Simulation summary

[LC-ωPBE + transition-state theory with a kT/h prefactor] Si_3≡Si• defect near the interface of the HfO2/SiO2/Si(001) stack, 0.6 Å into the Si from interface 4, the lower (001) face of Si against SiO2, total charge 0, reaction: Si• + HF → Si-F + H (remark: one path at one site in one model; the released atom ends up bonded, not free; not checked against measurements): log10 of the zero-point-corrected reverse rate per second (at 125 °C) = -5.7, log10 of the zero-point-corrected reverse rate per second (at 400 °C) = 2.1